{"compound": "non-crystalline InGaZnO4", "system": "O atom (bonded to 3 Ga; 3.84 Å from the defect) at an O vacancy holding one H (charge +1; as H on metal; the missing O was bonded to 3 In and 1 Ga; nearest metals In at 2.2 Å, Ga at 2.3 Å, In at 2.3 Å, In at 2.7 Å and Ga at 3.6 Å)", "method": "r²SCAN", "remark": "not checked against measurements; a learned potential made the glass; without the cell's charged background, about 0.2 eV higher per unit of positive charge; with the core hole its sign may differ", "initial-state chemical shift of the O 1s binding energy from its mean in the defect-free film [eV]": 0.71, "O 1s BE shift (initial state only, same atom, defective minus pristine) [eV]": -0.02}